Simulation summary

At the PBE0 level, half-Heusler MnNiSb [F-43m, no. 216] shows a theoretical bandgap energy of 0.00 eV. When it is measured, the band gap is 0 eV (C1_b half-Heusler, metallic, no gap). According to BEEF-vdW, MoPt2-type VPt2 has a V spin moment of 0.00 Bohr magnetons.